Calculated properties

| Crystal | Symmetry | Case | Method | Remark | Result |
|---|---|---|---|---|---|
| W3MoCrN5 | P3m1 | substitutional Ta impurity at the Mo site (TaMo), 1 in every 4 substituted | SG4 | doubtful: it includes the strain energy of another functional's geometry | substitution energy -1.53 eV |
| Ag5Al3 | P-4m2 | substitutional Ga impurity at the Al site (GaAl) (next to 8 Ag and 4 Al), 1 in every 12 substituted | HSE06 | doubtful: it includes the strain energy of another functional's geometry | substitution energy 0.13 eV |
| rock salt uranium antimonide | - | (001) surface, 9.1 Å slab | PBEsol | - | work function 3.73 eV |
| Mg4BeZnS4Se2 | Amm2 | - | PBEsol | doubtful | hole mass (harmonic mean over directions) 0.561 m_e |
| InAl2B2As5 | R3m | (11-20) surface, 7.6 Å slab | HSE06 | - | ionization energy 5.51 eV |
| copper zinc silicon selenide | Pmn2_1 | substitutional As impurity at the Zn site (AsZn), 1 in every 4 substituted | LDA | - | net spin moment of the cell 0.999 μB; largest spin moment on one atom 0.568 μB |
| WMn2 | Fd-3m | substitutional Cr impurity at the Mn site (CrMn), 1 in every 16 substituted | OFR2 | - | density of states within about 0.4 eV of the Fermi level 1.278 states/eV per atom |
| PtPdTe3Se | - | neutral Se vacancy (VSe) in a sheet, 24-atom host supercell | vdW-DF-C09 | doubtful | work function 5.50 eV |